At the GGA-PBE level, Ga incorporated on the Si sublattice in orthorhombic tridymite (silica) in C2221 (25% Ga doping) shows a theoretical largest gap near E_F of 4.686 eV and a theoretical energy separation between the highest filled and lowest empty states of 0.064 eV. Experimentally, undoped SiO2 (amorphous, fused silica) has a band gap of 9.0 eV (298 K).